MgZrRhIn (F-43m, cubic) was studied in PET-OMat-S (machine-learned potential), where its shear modulus (Hill average) equals 31.62 GPa, its Young's modulus (Hill average) equals 86.20 GPa, its elastic constant C11 equals 128.2 GPa, its elastic constant C12 equals 93.38 GPa, its elastic constant C44 equals 47.14 GPa and its Poisson's ratio (Hill average) equals 0.363.
Within PET-OMat-S+D3(BJ) (machine-learned potential), Zn2Cl3Br (Pmm2) is found to have a shear modulus (Hill average) of 8.44 GPa, a Young's modulus (Hill average) of 21.82 GPa and a Poisson's ratio (Hill average) of 0.292.
CuRhO<sub>2</sub> (C2/m, monoclinic) was studied in PET-OMAD-S (machine-learned potential), where its shear modulus (Hill average) equals 36.06 GPa, its Young's modulus (Hill average) equals 101.3 GPa, its Poisson's ratio (Hill average) equals 0.405, its longitudinal speed of sound in a polycrystal equals 5.624 km/s, its transverse speed of sound in a polycrystal equals 2.244 km/s and its elastic Debye temperature equals 335.2 K.
AgIn<sub>2</sub>Ga (Cm, monoclinic) was studied in DFT-PBEsol, where its shear modulus (Hill average) equals 13.63 GPa, its Young's modulus (Hill average) equals 37.90 GPa, its Drude plasma energy (mean over directions) equals 8.014 eV, its resistivity times mean free path, ρλ (mean over directions) equals 9.617 10⁻¹⁶ Ω m², its Poisson's ratio (Hill average) equals 0.390 and its longitudinal speed of sound in a polycrystal equals 3.074 km/s.
Rb<sub>2</sub>K<sub>2</sub>OBr<sub>2</sub> (I4/mmm, tetragonal) was studied in MACE-MPA-0 (machine-learned potential), where its shear modulus (Hill average) equals 7.56 GPa, its Young's modulus (Hill average) equals 19.34 GPa, its elastic constant C11 equals 25.72 GPa, its elastic constant C12 equals 7.48 GPa, its elastic constant C13 equals 8.42 GPa and its elastic constant C33 equals 31.95 GPa.
β-platinum dioxide (Pnnm, orthorhombic) was studied in DFT-PBEsol, where its shear modulus (Hill average) equals 92.85 GPa, its Young's modulus (Hill average) equals 245.5 GPa, its Poisson's ratio (Hill average) equals 0.322, its longitudinal speed of sound in a polycrystal equals 5.477 km/s, its transverse speed of sound in a polycrystal equals 2.805 km/s and its elastic Debye temperature equals 425.2 K.
Within PET-OMAD-S (machine-learned potential), ScInAlN3 (P-3m1) is found to have a shear modulus (Hill average) of 136.6 GPa, a Young's modulus (Hill average) of 334.2 GPa, an elastic constant C11 of 404.8 GPa, an elastic constant C12 of 120.5 GPa, an elastic constant C13 of 80.23 GPa and an elastic constant C33 of 439.6 GPa.
ZrZn<sub>2</sub>Ga (I4/mmm, tetragonal) was studied in PET-OMAD-S (machine-learned potential), where its shear modulus (Hill average) equals 25.83 GPa, its Young's modulus (Hill average) equals 70.94 GPa, its elastic constant C11 equals 140.8 GPa, its elastic constant C12 equals 88.17 GPa, its elastic constant C13 equals 79.91 GPa and its elastic constant C33 equals 93.41 GPa.